## orthorhombic Co2 Cu1 F8 Sr1 [Cmmm, orthorhombic]
r2SCAN+U results
b-axis hole effective mass: 2.7 mₑ
effective hole mass parallel to a: 40 mₑ

## monoclinic Au1 Ga1 Si1 [C2/m, monoclinic]
r2SCAN results
absorption cross section per particle volume (C_abs/V) for a small sphere immersed in water, 400 to 700 nm: 13 μm²/μm³
absorption cross section per particle volume (C_abs/V) for a small sphere immersed in water, 700 to 1350 nm: 4.3 μm²/μm³

## tetragonal As1 Br1 Cl2 Sr3 [P4/mmm, tetragonal]
r2SCAN+rVV10 results
ab-plane effective electron mass: 0.32 mₑ
effective mass of electrons along the crystallographic c axis: 1.7 mₑ

## orthorhombic Br2 Cl1 Cu2 Rb1 [Cmcm, orthorhombic]
r2SCAN+rVV10 results
formation enthalpy: -1.0 eV per atom

## triclinic Fe3 Mn2 O24 P6 Sn1 [P1, triclinic]
r2SCAN+U results
computed E_gap with SO coupling: 0.00 eV

## tetragonal Ta4 Zn5 [I4/mmm, tetragonal]
r2SCAN results
bulk modulus K: 149 GPa

## Mn2P4O13 [P21/c]
r2SCAN+U results
volume per atom: 12 Å3/atom

## triclinic C₁₆H₁₂Cd₃N₂O₁₆ [P1̄, triclinic]
r2SCAN+rVV10 results
elastic stiffness constant C44: 27.6 GPa
elastic stiffness constant C55: 7.5 GPa
elastic stiffness constant C66: 11.2 GPa
elastic stiffness constant C14: 2.3 GPa
elastic stiffness constant C15: -2.1 GPa
elastic stiffness constant C16: 0.3 GPa

## tetragonal Mn1 Zr4 [I4/m, tetragonal]
r2SCAN results
normalized volume derivative of the magnetic moment, (V/M)(dM/dV): 1.93
hydrostatic bulk modulus: 83.3 GPa

## Sc4InS2 [Cmcm]
r2SCAN results
ε2^inter(0.5 eV): 51
ε2^inter(0.75 eV): 33
ε2^inter(1 eV): 23
ε2^inter(1.25 eV): 16
ε2^inter(1.5 eV): 15
ε2^inter(2 eV): 15

## Ca4AgGa3 [Pmm2]
r2SCAN results
formation enthalpy: -0.5 eV per atom

## monoclinic C₈H₁₀K₂O₁₀ [P2₁/c, monoclinic]
r2SCAN+rVV10 results
hull distance: 117 meV per atom
cohesive energy Ec: 4.82 eV per atom
mass density: 1.99 g/cm^3

## rhombohedral Cu3 Mg2 Ni1 [R3̄m, rhombohedral]
r2SCAN results
bulk modulus K: 112 GPa

## monoclinic F4 Ni1 Zn1 [C2/c, monoclinic]
r2SCAN+U shifted to the HSE06 gap results
refractive index extrapolated to infinite wavelength: 1.56
optical dielectric constant: 2.42
n at 589 nm: 1.57
birefringence in the long-wavelength limit: 0.012
birefringence at 589 nm: 0.013
Abbe number (νd): 68

## orthorhombic Ni1 Sr1 Zn3 [Cmcm, orthorhombic]
r2SCAN results
electronic density of states at the Fermi level N(EF): 0.47 per eV per atom

## La2YPt [Pnma]
r2SCAN results
DOS(EF) (with SOC): 1.04 per eV per atom
atomisation energy per atom including spin-orbit effects: 4.92 eV per atom